First-principles data

an unsupported (001) slab of rutile GeO2 (space group P42/mnm) containing 10 cation layers (cell: 2×2, cell area: 78 Å², HF uptake: 4 per face per cell) was studied in r2SCAN+rVV10 (remark: not checked against measurements; sensitive to the arrangement of H), where its size of the vacuum-level shift from one face to the other equals 0.00 eV and its ionisation energy change ΔIE from the bare film (bulk band-edge reference, two-face average) equals 0.57 eV.

Within binary-encounter-Bethe (BEB) theory on G0W0 levels//ωB97X-D3(BJ), gaseous Hf(OMe)4(NCMe) (name: (acetonitrile)tetramethoxohafnium) (remark: not checked against measurements) is found to have a total ionization cross section at an incident electron energy of 70 eV of 31.8 Å², a total ionization cross section at an incident electron energy of 100 eV of 31.5 Å², a total ionization cross section at an incident electron energy of 200 eV of 25.6 Å², a total ionization cross section at an incident electron energy of 500 eV of 15.3 Å² and a total ionization cross section at an incident electron energy of 1000 eV of 9.38 Å².

Within r2SCAN+rVV10, the reaction O-H* + O-Ti(NMe2)3* → (O)2Ti(NMe2)2* + HNMe2 (later ligand exchange; following O-H* + Ti(NMe2)4 → O-Ti(NMe2)3* + HNMe2; the grafted Ti is bonded to one O of the surface) on Si(100)-(2×1):OH,H (1 OH + 1 H per dimer, all OH on one side of the row) (slab area 1.18 nm² per cell) (remark: its k-points omit Γ, so the gap may be too wide) is found to have a pre-reaction HOMO level of the slab relative to E_vac of -4.36 eV and a lowest unoccupied eigenvalue of the slab prior to the step (E_vac = 0) of -2.82 eV.

Within harmonic transition-state theory on rev-vdW-DF2, Si(CH3)3* → Si(CH3)2* + CH3* on the Al/Cu-terminated θ-CuAl2(101) surface (remark: this method missed its lab check on barriers) is found to have a log10 k_fwd (s⁻¹) at 200 °C of 5.4, a log10 k_fwd (s⁻¹) at 300 °C of 6.7, a log10 k_fwd (s⁻¹) at 400 °C of 7.6 and a log₁₀(k_−1/s⁻¹), reverse step, per site with θ = 1 for each reacting adsorbate, T = 300 °C of 7.9.